Simulation summary

1. LuScH4F2 (space group #139), on the lattice of LuAlH4F2: r2SCAN+rVV10 calculated Eg 2.27 eV
2. C4H4GaI3N2 (space group #2), at 4 GPa: rVV10 calculated Eg 1.83 eV
3. Zr2CoSi2 (space group #12), +1.5% uniaxial strain along [001]: PBEsol calculated Eg 0.00 eV
4. CrCu2 (space group #62): TM (remark: not the ground state; doubtful) calculated Eg 0.00 eV
5. Rb4HClBr2 (space group #10): DD-RSH-CAM calculated Eg 6.46 eV
6. calcium metatantalate (space group #123): r2SCAN0 calculated Eg 4.62 eV; vs experimental value: CaTa2O6 (phase not stated): band gap = 4.0 eV
7. Mn3N (space group #182), +1.6% biaxial strain in the (10-10) plane: HSE06 calculated Eg 0.00 eV
8. InGa7Te3Se5 (space group #156): GW (G0W0@r2SCAN) calculated Eg 1.30 eV
9. demicheleite-(Br) (bismuth sulfide bromide): PBE0@PBE calculated Eg 3.29 eV; vs experimental value: band gap = 1.88 eV (SbSI type)
10. MnPdNiGa (space group #119), +2% biaxial strain in the (001) plane: PBEsol+DMFT calculated Eg 0.00 eV
11. Ni2GeS4 (space group #227), +1.5% biaxial strain in the (001) plane: vdW-DF3-opt1 calculated Eg 0.00 eV
12. C10H6Al2F4N4 (space group #12): HISS calculated Eg 5.30 eV